Simulation summary

## K4 Ni1 S8 Sb2 in P-1, using the K4NiP2S8 cell parameters
evGW@r²SCAN results
computed band gap: 3.54 eV

## Ag2 Au1 Sc1 in I4/mmm
HISS results
computed band gap: 0.00 eV

## chalcopyrite zinc silicon diphosphide in I-42d
AK13 results
computed band gap: 2.28 eV
measured: band gap = 2.14 eV (124 K, pseudodirect or indirect, weak, E perpendicular to c, possibly defect-related, absorption)

## Bi2 O4 Sr1 in C2/m, (100) biaxial strain, ε = +1.5%
HSE06+D3(BJ) results
computed band gap: 3.72 eV

## As2 Cl2 O6 Ti1 in P-3
evGW0@PBEsol results
computed band gap: 6.54 eV

## Cd1 Mg1 Se3 Zn1 in P3m1
hybrid DFT (HSE06) results
computed band gap: 2.04 eV

## Al1 H1 Sn1 Sr1 in P3m1
hybrid DFT (HSE06) results
computed band gap: 1.06 eV

## Ge1 O8 Ti3 in C2/m
DFT (PBEsol) results
computed band gap: 1.41 eV

## Al1 Ir1 Li1 Zr1 in F-43m, using the ZrIrCuAl cell parameters
hybrid DFT (HSE06) results
computed band gap: 0.00 eV

## Pb2TiSiO6 in P4/mmm
hybrid DFT (HSE06) results
computed band gap: 1.96 eV

## In1 Pd2 in R3m
LDA (VWN) results
computed band gap: 0.00 eV

## Al6 Co1 Zn2 in P-62m
SCAN results
computed band gap: 0.00 eV